{"formula": "c-Si", "case": "O_Si defect, charge-neutral defect, O relaxed from the lattice site to an interstitial-like position next to a vacancy", "xc": "HSE06 (partly with r²SCAN force constants) + T-matrix", "remark": "not checked against measurements; from a small supercell, whose images affect the defect strongly", "resonance frequency for phonon scattering [THz]": 2.0}
{"formula": "dissociative electron attachment to gas-phase ReOCl yielding Cl⁻ and ReO", "xc": "ωB97M-V//ωB97X-D3(BJ)", "remark": "not checked against measurements; a ground state's spin is unsure; lacks the spin-orbit correction", "thermodynamic threshold energy at 0 K [eV]": 1.00}